First-principles data

## AlGaInAs₃ (11-20) (P3m1), film 4.2 angstroms in thickness
PBE results
ionization energy: 5.34 eV

## IrTiO₄ (Cmmm), neutral Hᵢ, supercell size: 24 atoms, reference: pure elements
r2SCAN results
formation energy: -0.47 eV